Task: estimate the r2SCAN+D3(BJ)-ATM result for Cd(Zn) in Cu2ZnSiSe4 (space group Pmn21, No. 31) (1 in 4).
Answer: calculated width of the largest electronic gap close to EF 0.940 eV and calculated E_LUMO − E_HOMO 0.940 eV
Experiment gives undoped Cu2ZnSiSe4 (orthorhombic, wurtzite-derived, Pmn21) a band gap of 2.2 eV.

Task: estimate the AM05 result for Li3AlCu12 (space group Im-3m, No. 229).
Answer: mean density of states in a window of roughly ±0.4 eV centred on EF 0.309 states/eV per atom

Task: estimate the HISS result for the (1 0 0) La5GaSe4 surface (space group I4/m, No. 87) (19.2 Å film).
Answer: mean density of states in a window of roughly ±0.2 eV centred on EF 0.330 states/eV per atom

Task: estimate the HSE06 result for In(Hg) (next to 2 Se and 2 Te) in Cd2Hg4Se3Te3 (space group Cm, No. 8) (1 in 12) (remark: doubtful).
Answer: substitution energy -0.03 eV

Task: estimate the LDA result for Ta4GaC3 (space group P63/mmc, No. 194) (remark: doubtful: it includes the strain energy of another functional's geometry).
Answer: formation enthalpy -0.64 eV/atom

Q: What does GGA-PBEsol give for a neutral Nb vacancy (5-fold site) in ScAlNb2O8 (space group Cm) (36-atom cell, from the pure elements) (remark: doubtful: the cell isn't fully relaxed)?
A: The formation energy E_f is 17.26 eV.

Q: What does GGA-PBEsol give for the (1 1 0) Cd2OSe surface (space group Cmc21, No. 36) (7.2 Å film) (remark: doubtful: the cells may differ in a second way, such as a distortion that only some of them made, so their differences needn't come from the stated change)?
A: The surface energy γ is 0.30 J/m2.

Q: What does HSE06 give for neutral Vac(Zr) in ZrNb5N6 (space group R32, No. 155) (48-atom cell, from the pure elements) (remark: doubtful: it includes the strain energy of another functional's geometry)?
A: The formation energy E_f is 3.71 eV.

Task: estimate the HSE12s result for a (101) film of Hf3Ru2Pd (about 12 Å thick ({310} on the underlying cubic axes), with Os for the outermost Ru).
Answer: work function φ 3.65 eV

Q: What does HSE06 give for V3Al (space group P4/mmm, No. 123)?
A: The mean density of states in a window of roughly ±0.2 eV centred on EF is 0.521 states/eV per atom and the average vF is 3.678 10⁵ m/s.

Task: estimate the r²SCAN result for C substituting for N in HfTiN2 (space group R-3m) (1 in 14).
Answer: substitution energy 1.34 eV

Q: What does r²SCAN give for neutral Vac(Ca) in CaGeN (space group P4/nmm, No. 129) (24-atom cell)?
A: The average outward displacement of the defect's nearest neighbors is 0.132 Å and the maximum host-atom displacement is 0.141 Å.